First-principles data

r2SCAN ΔSCF on r2SCAN+rVV10 geometries gives a surface Ir atom (bonded to 9 Ir, and to 2 C of the adsorbate; 0.2 Å above the adsorbate-free surface's top heavy atom) beside intact adsorbed hexafluoroacetylacetone (enol) on bare (111)-oriented iridium surface (surface coverage 0.98 nm⁻²) (remark: its lab check passed, but had no case like this) a core-level Ir 4f7/2 binding energy (from the Fermi level, calibrated to one measured line) of 60.74 eV, a core-level Ir 4f7/2 binding-energy shift (relative to the substrate's own line) of -0.07 eV, an initial-state part of the Ir 4f7/2 shift (relative to the substrate's own line) of -0.31 eV and a final-state (screening) part of the Ir 4f7/2 shift (relative to the substrate's own line) of 0.24 eV.